Task: estimate the r2SCAN result for the (001) surface of Al2Cu (space group P2/m) (13.2 Å film).
Answer: work function 4.19 eV

Q: What does r2SCAN+D3(BJ)-ATM give for a (100) slab of orthorhombic RuSc<sub>3</sub>C<sub>4</sub> (space group Immm) (8.2 Å film)?
A: The work function is 3.64 eV.

Q: What does PBE give for a (10-10) slab of hcp aluminum (19.7 Å film)?
A: The work function is 4.05 eV.
As measured, Al (Fm-3m) has a work function of 4.3 eV (approximate value).

Q: What does PBEsol give for the (100) surface of WMoSi4 (space group C2/m) (7.8 Å film)?
A: The work function is 4.52 eV.

Task: estimate the r2SCAN result for the (001) surface of epsilon-Ti2N (space group P42/mnm) (7.5 Å film).
Answer: work function 3.14 eV

Task: estimate the PBEsol result for a (100) slab of tetragonal NiAgCaP<sub>2</sub> (space group I-4m2) (6.1 Å film).
Answer: work function 4.06 eV

Q: What does LDA give for a (010)-oriented film of SnInAg<sub>2</sub> (about 10 Å thick (on the ordered crystal's own axes), with Au for the outermost In)?
A: The work function is 4.66 eV.

Task: estimate the WC result for a (11-20) slab of rhombohedral WSiC<sub>2</sub> (space group R3m) (9.3 Å film).
Answer: work function 4.57 eV

Q: What does LDA give for the (010) surface of Pd2SiGe (space group Pmc21) (18.5 Å film)?
A: The work function is 4.65 eV.

Task: estimate the PBEsol result for a (101)-oriented film of FeNi (about 10 Å thick ({111} on the underlying cubic axes)).
Answer: work function 5.02 eV

Q: What does r2SCAN give for a (110)-oriented film of IrRuSi<sub>2</sub> (about 15 Å thick, with Pd for the outermost Ru)?
A: The work function is 4.91 eV.

Task: estimate the PBE result for a (101)-oriented film of cupric oxide (about 10 Å thick, with S for the outermost O).
Answer: work function 5.33 eV